Calculated properties

At the HSE06 on r2SCAN geometries level, an In atom (bonded to 5 O; to 6 O without the defect; 2.27 Å from the defect) at an O vacancy (charge 0; the missing O was bonded to 3 In and 1 Ga; nearest metals In at 1.7 Å, In at 2.2 Å, Ga at 2.2 Å, In at 2.3 Å and Ga at 3.5 Å) in a-InGaZnO4 (remark: such values missed their lab check, which had only other elements; a learned potential made the glass; it may ionize in a larger cell) shows a quadrupole coupling constant C_Q of ¹¹⁵In of -162 MHz.